According to r²SCAN, KNi10Si5 in P4/m has a compression modulus of 65 GPa.
According to r²SCAN+rVV10, monoclinic InPb<sub>2</sub>Te<sub>2</sub>Br in P2<sub>1</sub>/m, no. 11 has a compression modulus of 33 GPa.
According to r²SCAN+rVV10, La5Zn2O2 in Ima2 has a compression modulus of 59 GPa.
According to r²SCAN, Mo6Re in C2/m has a compression modulus of 285 GPa.
At the r²SCAN level, monoclinic Nb<sub>10</sub>O<sub>23</sub> in C2/m, no. 12 shows a compression modulus of 188 GPa.
At the r²SCAN+rVV10 level, monoclinic LiAgMg<sub>2</sub>PdP<sub>2</sub>O<sub>12</sub>S in C2/c, no. 15 shows a compression modulus of 106 GPa.
At the r²SCAN level, trigonal AuVTaC in P-3m1, no. 164 shows a compression modulus of 202 GPa.
According to r²SCAN, monoclinic Cu<sub>3</sub>PSe<sub>2</sub>S<sub>2</sub> in C2, no. 5 has a compression modulus of 80 GPa.
According to r²SCAN+rVV10, KInHfTeSe6 in P312 has a compression modulus of 23 GPa.
At the r²SCAN+rVV10 level, rhombohedral potassium hexahydroxoplumbate(IV) (K<sub>2</sub>Pb(OH)<sub>6</sub>) in R-3, no. 148 shows a compression modulus of 42 GPa.
At the r²SCAN level, trigonal CuNiAs<sub>2</sub> in P-3m1, no. 164 shows a compression modulus of 123 GPa.
At the r²SCAN level, Pt2Te3 in R-3c shows a compression modulus of 100 GPa.